Calculated properties

scalar-relativistic CCSD(T) predicts that an isolated pair of neutral Fe and Y atoms (lowest electronic state found, head-on collision, by centre-of-mass energy) (remark: not checked against measurements; a point of its curve is missing; less sure, as one determinant describes the pair poorly) has an internuclear separation at closest approach for E = 1 eV of 1.647 Å and an internuclear separation at closest approach for E = 3 eV of 1.562 Å.
scalar-relativistic PBE0 gives a pair of neutral Os and Hg atoms in vacuum (lowest state identified, atoms colliding head-on, vs. initial relative kinetic energy) (remark: not checked against measurements) an internuclear separation at closest approach for E = 300 eV of 1.027 Å, an internuclear separation at closest approach for E = 1000 eV of 0.784 Å and an internuclear separation at closest approach for E = 3000 eV of 0.592 Å.